First-principles data

Formula & Space group & Case & Method & Remark & Net moment [μB/atom] \\
\hline
manganese(II) selenide (MnSe) & P6$_3$/mmc & spins parallel & HISS & - & 2.50 \\
PtCo3Ga4 & R3 & spins alternating (0001) planes & SOGGA & - & 0.00 \\
MnCr$_6$Ga$_6$ & Immm & - & r²SCAN & doubtful & 0.37 \\
Ti$_2$ZrMoTe$_8$ & P2/m & - & rVV10 & - & 0.10 \\